Simulation summary

Q: What does r2SCAN give for Cl at the (11$\bar{2}$3)[1$\bar{1}$00] symmetric tilt grain boundary of hcp Ru (solute coverage of one atom per 0.83 nm²) (remark: not checked against measurements; the host has moments that may be an artifact)?
A: The free-surface segregation energy from a substitutional site in bulk Ru (negative if bound) (solute at its most stable site on either fracture surface) is -6.67 eV.